Simulation summary

Rh2O3 [R-3c], (0001) surface, 7.0 Å film by DFT (r2SCAN) => E_vac − E_CBM 4.52 eV
ZrO2, (001) film, about 8 Å thick by DFT-LDA => E_vac − E_CBM 2.52 eV
(11-20) rhombohedral ordered Hg0.8Zn0.2S surface [No. 160], 4.2-Å-thick slab by r2SCAN+D3(BJ) => E_vac − E_CBM 4.27 eV
SiO2, (001) film, about 9 Å thick, with Se for the outermost O by DFT (r2SCAN) => E_vac − E_CBM 3.93 eV